Simulation summary

formula, case, theory, remark, quadrupole coupling C_Q of ⁶⁷Zn [MHz], field-gradient asymmetry η
amorphous InGaZnO₄ (a-InGaZnO₄), "Zn atom (bonded to 4 O; 2.76 Å from the defect) at interstitial H (charge -1; as H on metal; nearest metals In at 1.9 Å, In at 2.2 Å, Ga at 2.6 Å, Ga at 2.6 Å and Zn at 2.8 Å)", r²SCAN, such values missed their lab check; a learned potential made the glass; usually not the lowest form at this charge, 23.0, 0.38